According to HSE06, SrSiS<sub>3</sub> in Pm-3m, No. 221 has a volume of 20 Å³/atom. At the PBEsol level, ScZr<sub>3</sub>Cu<sub>4</sub> in P4/mmm, No. 123 shows a volume of 17 Å³/atom. According to r2SCAN, Ni3Cu in P4/mmm has a volume of 11 Å³/atom. At the vdW-DF3-opt2 level, Nb2Pt in P4/nmm shows a volume of 17 Å³/atom. According to PET-OMAD-S (machine-learned potential), CsRbNa<sub>2</sub>Zn<sub>2</sub>S<sub>4</sub> in C2, No. 5 has a volume of 25 Å³/atom. At the PBEsol level, Fe<sub>6</sub>Co in R-3m, No. 166 shows a volume of 11 Å³/atom. At the SevenNet-0 (machine-learned potential) level, Ta<sub>3</sub>V<sub>2</sub>Mo<sub>3</sub> in Immm, No. 71 shows a volume of 16 Å³/atom. According to mBEEF, Nb<sub>2</sub>WSi<sub>6</sub> in C222, No. 21 has a volume of 14 Å³/atom.